{"formula": "MoP (molybdenum monophosphide)", "sg": "#187", "xc": "PET-OMAD-S (machine-learned potential)", "formation energy [eV per atom]": -0.76}
{"formula": "ZrCrAgSe₄", "sg": "#10", "xc": "r²SCAN", "remark": "doubtful: it includes the strain energy of another functional's geometry", "formation energy [eV per atom]": -0.98}